Q: What does DFT-PBEsol give for the (401) surface of Co (Fm-3m) (unreconstructed, vicinal to (100)) (remark: not checked against measurements)?
A: The surface energy is 3.12 J m-2.
Experiment gives Co (Fm-3m) a mean surface energy of 2.282 J/m² (high temperature, near melting point).

Q: What does one-shot HSE06 on r2SCAN+rVV10 orbitals and geometries give for an isolated slab of 6 cation layers cleaved from bulk rutile GeO2 (P42/mnm) along the (100) plane ((2×2) surface cell of 51 Å², 5 H2O adsorbed per side) (remark: the same calculation in r2SCAN+rVV10 missed its lab check)?
A: The surface energy (mean of both faces, relative to the crystal and free H2O at 0 K) is -0.23 J m-2 and the adsorption energy per H2O relative to the bare film (negative if favorable) is -0.804 eV.

Task: estimate the r2SCAN+rVV10 result for a free-standing (110) film of 4 cation layers cut from polar orthorhombic (Pca21) ZrO2 (polar axis c, bare) (remark: not checked against measurements; it may have no barrier to the lower form; only metastable).
Answer: surface energy (mean of both faces) 1.80 J m-2, total energy relative to the bulk m-phase (P21/c) 1080.5 meV per cation, ΔE above the lowest-energy configuration found for the same film 43 meV per cation and absolute electrostatic potential energy difference between the vacuum regions on either side of the slab 0.00 eV

Task: estimate the one-shot HSE06 on r2SCAN+rVV10 orbitals and geometries result for a free-standing (100) slab of tetragonal (P42/nmc) Hf0.5Zr0.5O2 with 8 cation layers (indices on the 3.6×3.6×5.2 Å cell, Hf/Zr in alternate planes, per face and 37 Å² cell 1 × (3 O swapped for 2 N)) (remark: not checked against measurements; it may have no barrier to the lower form; only metastable).
Answer: surface energy (mean of both faces, relative to the crystal and free NH3 and H2O at 0 K) 3.23 J m-2 and E − E_ref (ref.: bulk monoclinic P21/c with isolated NH3 and H2O at 0 K) 1060.6 meV per cation

Q: What does LDA on r2SCAN+rVV10 geometries give for a vacuum-separated HfO2 (010) slab containing 5 cation layers and constructed from the monoclinic structure (space group P21/c) (bare surfaces) (remark: not checked against measurements)?
A: The surface energy (mean of both faces) is 1.73 J m-2, the total energy relative to the bulk m-phase (P21/c) is 568.5 meV per cation and the absolute electrostatic potential energy difference between the vacuum regions on either side of the slab is 0.00 eV.

Q: What does PBEsol on r2SCAN+rVV10 geometries give for a free-standing (110) film of 10 cation layers cut from rock salt (Fm-3m) AlN (2×2 cell, with 2 H2O taken up on each face per 46 Å² cell) (remark: the same calculation in r2SCAN+rVV10 missed its lab check)?
A: The surface energy (mean of both faces, relative to the crystal and free H2O at 0 K) is 0.40 J m-2 and the adsorption energy per H2O relative to the bare film (negative if favorable) is -4.334 eV.

Q: What does one-shot HSE06 on r2SCAN+rVV10 orbitals and geometries give for brookite TiO2(001) (Pbca, free-standing slab, 6 cation layers) (top and bottom surfaces each with 1 × (3 O removed, 2 N put in their place) per 50 Å² in-plane cell, indices in the 9.2 × 5.4 × 5.1 Å basis) (remark: not checked against measurements)?
A: The surface energy (mean of both faces, relative to the crystal and free NH3 and H2O at 0 K) is 2.28 J m-2, the net energy cost per swap of 3 O in the bare film for 2 N, supplied by NH3 with loss of H2O (negative if downhill) is 4.165 eV and the ΔIP vs. bare film (bulk VBM reference, mean of both surfaces) is -0.07 eV.